DFT results

## diamond cubic Si in Fd-3m, interstitial C, charge -1, spin 1/2, about Cs symmetry, nucleus: Si with 4 Si at 2.32 to 2.36 Å, 3.68 Å from the atom with the most spin, mean of 2 alike
r2SCAN on HSE06 geometries results
integrated spin magnetization in the atom's Voronoi volume: 0.026 electrons